Calculated properties

Q: What does PBE0-D3(BJ) give for the gas-phase reaction Lu(NEt2)3 → Lu(NEt2)2 + NEt2?
A: The reactant Lu-N distance to the leaving group is 2.134 angstrom, the total Wiberg-Mayer bond order to the leaving ligand is 0.83, the relaxed force constant of the bond that breaks is 215 N/m, the atoms-in-molecules (AIM) charge on the leaving ligand in the reactant is -0.69 e and the ΔE_elec for dissociation into unrelaxed fragments is 361 kJ/mol.